r2SCAN meta-GGA predicts that Sr10Al4Si6O [Immm] (r2SCAN structure, axes a < b < c) has a product ρλ of resistivity and mean free path (constant mean free path, along a) of 40.1 ×10⁻¹⁶ Ω m², a product ρλ of resistivity and mean free path (constant mean free path, along b) of 1550 ×10⁻¹⁶ Ω m², a product ρλ of resistivity and mean free path (constant mean free path, along c) of 1170 ×10⁻¹⁶ Ω m² and a product ρλ of resistivity and mean free path (constant mean free path, from the conductivity's mean over directions) of 113 ×10⁻¹⁶ Ω m².